In2GaAs3(1 0 0) surface [I-4m2, No. 119] (6.3 Å film) was studied in PBE+D3(BJ), where its E_vac − E_VBM equals 4.81 eV.